Relaxed structures from a DFT study of the reaction AlMe* → Al* + Me* (further dissociation; following AlMe3 → AlMe2* + Me* and then AlMe2* → AlMe* + Me*; the grafted Al is bonded to four W of the surface) on bare W(110)

They can include metastable forms and reference structures, such as a clean host or a free molecule. Learned potentials proposed many of the starting structures, and made any amorphous part.

A slab (AlC3H9W64), relaxed in r2SCAN+rVV10 with the first 32 atoms held:
77
Lattice="10.9511 0 0 -3.6504 10.3248 0 0 0 25" pbc="T T F"
W 0.913 1.291 6
W 3.65 1.291 6
W 6.388 1.291 6
W 9.126 1.291 6
W 0 3.872 6
W 2.738 3.872 6
W 5.475 3.872 6
W 8.213 3.872 6
W -0.913 6.453 6
W 1.825 6.453 6
W 4.563 6.453 6
W 7.301 6.453 6
W -1.825 9.034 6
W 0.913 9.034 6
W 3.65 9.034 6
W 6.388 9.034 6
W 0 0 8.235
W 2.738 0 8.235
W 5.476 0 8.235
W 8.213 0 8.235
W -0.913 2.581 8.235
W 1.825 2.581 8.235
W 4.563 2.581 8.235
W 7.301 2.581 8.235
W -1.825 5.162 8.235
W 0.913 5.162 8.235
W 3.65 5.162 8.235
W 6.388 5.162 8.235
W -2.738 7.744 8.235
W 0 7.744 8.235
W 2.738 7.744 8.235
W 5.475 7.744 8.235
W 0.908 1.293 10.485
W 3.654 1.295 10.474
W 6.399 1.29 10.479
W 9.125 1.291 10.485
W 0.015 3.869 10.478
W 2.729 3.872 10.472
W 5.476 3.884 10.463
W 8.224 3.867 10.48
W -0.912 6.445 10.477
W 1.826 6.449 10.486
W 4.561 6.455 10.483
W 7.294 6.453 10.478
W -1.829 9.023 10.461
W 0.912 9.032 10.477
W 3.647 9.033 10.478
W 6.379 9.042 10.474
W 4.596 2.618 12.626
W 6.416 5.144 12.645
W 0.924 5.153 12.641
W 9.119 5.176 12.633
W -2.72 7.739 12.625
W 2.699 7.798 12.629
W -3.621 10.286 12.637
W -0.943 10.282 12.639
W 5.437 0.017 12.693
W -0.9 2.554 12.675
W 1.834 2.561 12.693
W 7.279 2.596 12.659
W 3.642 5.192 12.677
W 0.013 7.737 12.655
W 5.462 7.754 12.676
W 4.567 10.315 12.678
C 5.185 6.031 14.349
C 8.511 1.707 14.352
Al 3.669 1.276 14.697
H 8.452 0.67 14.777
H 9.474 2.106 14.77
H 4.225 5.638 14.777
H 5.252 7.071 14.768
H 7.712 2.277 14.882
H 5.983 5.46 14.876
C 3.685 1.316 16.652
H 4.646 0.97 17.041
H 3.515 2.33 17.023
H 2.904 0.671 17.061

A slab (AlC3H9W64), relaxed in r2SCAN+rVV10 with the first 32 atoms held:
77
Lattice="10.9511 0 0 -3.6504 10.3248 0 0 0 25" pbc="T T F"
W 0.913 1.291 6
W 3.65 1.291 6
W 6.388 1.291 6
W 9.126 1.291 6
W 0 3.872 6
W 2.738 3.872 6
W 5.475 3.872 6
W 8.213 3.872 6
W -0.913 6.453 6
W 1.825 6.453 6
W 4.563 6.453 6
W 7.301 6.453 6
W -1.825 9.034 6
W 0.913 9.034 6
W 3.65 9.034 6
W 6.388 9.034 6
W 0 0 8.235
W 2.738 0 8.235
W 5.476 0 8.235
W 8.213 0 8.235
W -0.913 2.581 8.235
W 1.825 2.581 8.235
W 4.563 2.581 8.235
W 7.301 2.581 8.235
W -1.825 5.162 8.235
W 0.913 5.162 8.235
W 3.65 5.162 8.235
W 6.388 5.162 8.235
W -2.738 7.744 8.235
W 0 7.744 8.235
W 2.738 7.744 8.235
W 5.475 7.744 8.235
W 0.921 1.287 10.496
W 3.657 1.287 10.472
W 6.403 1.293 10.474
W 9.126 1.292 10.478
W 0.018 3.863 10.479
W 2.729 3.871 10.473
W 5.476 3.887 10.463
W 8.226 3.868 10.48
W -0.914 6.442 10.478
W 1.826 6.445 10.477
W 7.297 6.445 10.472
W 4.561 6.457 10.483
W -1.829 9.03 10.476
W 0.906 9.04 10.48
W 3.645 9.037 10.472
W 6.378 9.038 10.477
W 4.605 2.632 12.61
W 7.295 2.604 12.646
W 0.932 5.145 12.641
W -1.821 5.188 12.636
W 6.43 5.158 12.639
W 0.048 7.699 12.631
W 2.703 7.787 12.628
W 7.294 10.283 12.649
W -0.889 2.548 12.677
W 1.837 2.57 12.695
W 3.647 5.203 12.669
W -2.714 7.722 12.652
W 5.437 7.754 12.664
W -0.943 10.271 12.726
W 1.782 10.319 12.691
W 4.567 10.309 12.674
C 5.185 6.034 14.341
C 8.486 1.715 14.353
C -2.534 9.354 14.351
Al 3.835 1.338 14.617
H -2.567 8.295 14.735
H -1.541 9.743 14.74
H 8.428 0.665 14.753
H 9.462 2.099 14.761
H 4.227 5.629 14.764
H 5.242 7.072 14.766
H 7.703 2.274 14.909
H 5.988 5.463 14.864
H -3.292 9.906 14.945

A slab (AlC3H9W64), relaxed in r2SCAN+rVV10 with the first 32 atoms held:
77
Lattice="10.9511 0 0 -3.6504 10.3248 0 0 0 25" pbc="T T F"
W 0.913 1.291 6
W 3.65 1.291 6
W 6.388 1.291 6
W 9.126 1.291 6
W 0 3.872 6
W 2.738 3.872 6
W 5.475 3.872 6
W 8.213 3.872 6
W -0.913 6.453 6
W 1.825 6.453 6
W 4.563 6.453 6
W 7.301 6.453 6
W -1.825 9.034 6
W 0.913 9.034 6
W 3.65 9.034 6
W 6.388 9.034 6
W 0 0 8.235
W 2.738 0 8.235
W 5.476 0 8.235
W 8.213 0 8.235
W -0.913 2.581 8.235
W 1.825 2.581 8.235
W 4.563 2.581 8.235
W 7.301 2.581 8.235
W -1.825 5.162 8.235
W 0.913 5.162 8.235
W 3.65 5.162 8.235
W 6.388 5.162 8.235
W -2.738 7.744 8.235
W 0 7.744 8.235
W 2.738 7.744 8.235
W 5.475 7.744 8.235
W 0.907 1.294 10.481
W 3.654 1.293 10.473
W 6.401 1.284 10.496
W 9.127 1.292 10.48
W 0.019 3.867 10.473
W 2.733 3.873 10.471
W 5.477 3.88 10.464
W 8.223 3.868 10.478
W -0.91 6.447 10.475
W 1.823 6.438 10.464
W 4.556 6.457 10.486
W 7.297 6.452 10.478
W -1.828 9.025 10.458
W 0.918 9.033 10.481
W 3.646 9.041 10.49
W 6.378 9.046 10.478
W 4.604 2.628 12.626
W -1.824 5.175 12.625
W 0.939 5.165 12.628
W -2.725 7.726 12.629
W 0.001 7.725 12.633
W -0.943 10.266 12.633
W 7.301 10.27 12.628
W 5.415 0.034 12.731
W 10.046 2.548 12.658
W 1.824 2.564 12.686
W 7.296 2.604 12.653
W 6.428 5.143 12.652
W 3.649 5.23 12.664
W 5.519 7.717 12.671
W 2.706 7.797 12.655
W 4.561 10.296 12.737
C 8.577 1.834 14.385
C 5.2 6.018 14.367
C 3.009 9.33 14.393
Al 3.56 1.354 14.584
H 9.526 2.33 14.741
H 2.832 8.271 14.741
H 4.224 5.627 14.764
H 5.279 7.052 14.791
H 8.631 0.858 14.899
H 7.758 2.406 14.882
H 5.981 5.432 14.9
H 3.956 9.592 14.901
H 2.21 9.925 14.902

A slab (AlC3H9W64), relaxed in r2SCAN+rVV10 with the first 32 atoms held:
77
Lattice="10.9511 0 0 -3.6504 10.3248 0 0 0 25" pbc="T T F"
W 0.913 1.291 6
W 3.65 1.291 6
W 6.388 1.291 6
W 9.126 1.291 6
W 0 3.872 6
W 2.738 3.872 6
W 5.475 3.872 6
W 8.213 3.872 6
W -0.913 6.453 6
W 1.825 6.453 6
W 4.563 6.453 6
W 7.301 6.453 6
W -1.825 9.034 6
W 0.913 9.034 6
W 3.65 9.034 6
W 6.388 9.034 6
W 0 0 8.235
W 2.738 0 8.235
W 5.476 0 8.235
W 8.213 0 8.235
W -0.913 2.581 8.235
W 1.825 2.581 8.235
W 4.563 2.581 8.235
W 7.301 2.581 8.235
W -1.825 5.162 8.235
W 0.913 5.162 8.235
W 3.65 5.162 8.235
W 6.388 5.162 8.235
W -2.738 7.744 8.235
W 0 7.744 8.235
W 2.738 7.744 8.235
W 5.475 7.744 8.235
W 0.907 1.296 10.479
W 3.664 1.293 10.477
W 6.394 1.298 10.478
W 9.124 1.291 10.48
W 0.015 3.867 10.478
W 2.734 3.872 10.473
W 5.475 3.884 10.466
W 8.225 3.87 10.483
W -0.912 6.445 10.476
W 1.828 6.441 10.474
W 4.549 6.459 10.489
W 7.292 6.452 10.481
W -1.831 9.025 10.451
W 0.919 9.032 10.482
W 3.639 9.039 10.488
W 6.379 9.039 10.463
W 8.262 0.009 12.641
W 4.606 2.609 12.63
W 6.424 5.148 12.648
W 0.928 5.153 12.637
W 9.117 5.171 12.64
W -0.024 7.707 12.616
W 8.211 7.731 12.621
W -3.622 10.288 12.621
W -0.948 10.261 12.621
W -0.897 2.573 12.676
W 1.825 2.569 12.689
W 7.292 2.593 12.65
W 3.638 5.227 12.666
W 2.699 7.818 12.695
W 5.471 7.768 12.668
W 1.781 10.299 12.782
C 5.192 6.035 14.346
C 8.509 1.701 14.353
Al 3.569 1.327 14.578
C 2.291 9.036 14.683
H 8.496 0.653 14.752
H 9.476 2.107 14.76
H 4.223 5.648 14.763
H 5.268 7.076 14.761
H 2.815 8.032 14.769
H 7.716 2.243 14.914
H 5.983 5.461 14.881
H 2.978 9.674 15.246
H 1.374 8.902 15.258

A slab (AlC3H9W64), relaxed in r2SCAN+rVV10 with the first 32 atoms held:
77
Lattice="10.9511 0 0 -3.6504 10.3248 0 0 0 25" pbc="T T F"
W 0.913 1.291 6
W 3.65 1.291 6
W 6.388 1.291 6
W 9.126 1.291 6
W 0 3.872 6
W 2.738 3.872 6
W 5.476 3.872 6
W 8.213 3.872 6
W -0.913 6.453 6
W 1.825 6.453 6
W 4.563 6.453 6
W 7.301 6.453 6
W -1.825 9.034 6
W 0.913 9.034 6
W 3.65 9.034 6
W 6.388 9.034 6
W 0 0 8.235
W 2.738 0 8.235
W 5.476 0 8.235
W 8.213 0 8.235
W -0.913 2.581 8.235
W 1.825 2.581 8.235
W 4.563 2.581 8.235
W 7.301 2.581 8.235
W -1.825 5.162 8.235
W 0.913 5.162 8.235
W 3.65 5.162 8.235
W 6.388 5.162 8.235
W -2.738 7.744 8.235
W 0 7.744 8.235
W 2.738 7.744 8.235
W 5.476 7.744 8.235
W 0.903 1.296 10.476
W 3.655 1.294 10.474
W 6.395 1.293 10.48
W 9.122 1.292 10.481
W 0.015 3.87 10.478
W 2.733 3.875 10.465
W 5.478 3.882 10.466
W 8.223 3.867 10.482
W -0.919 6.444 10.471
W 1.82 6.453 10.484
W 4.562 6.456 10.479
W 7.294 6.454 10.482
W -1.827 9.016 10.466
W 0.912 9.035 10.489
W 3.643 9.04 10.48
W 6.375 9.04 10.471
W 4.597 2.608 12.626
W 0.928 5.146 12.63
W 6.425 5.15 12.645
W -1.824 5.19 12.632
W -2.719 7.744 12.627
W 2.716 7.772 12.644
W -0.981 10.295 12.631
W 7.31 10.289 12.621
W 5.421 0.024 12.74
W 1.817 2.575 12.685
W 7.291 2.595 12.652
W 10.042 2.567 12.674
W 3.635 5.211 12.659
W 0.002 7.748 12.69
W 5.449 7.763 12.672
W 4.574 10.322 12.673
C 5.189 6.023 14.349
C 8.506 1.711 14.358
C 1.563 8.495 14.4
Al 3.514 1.385 14.589
H 9.487 2.103 14.749
H 4.216 5.626 14.748
H 8.466 0.665 14.767
H 5.243 7.066 14.763
H 0.576 8.12 14.787
H 1.626 9.529 14.826
H 7.729 2.269 14.923
H 5.971 5.457 14.9
H 2.339 7.903 14.933
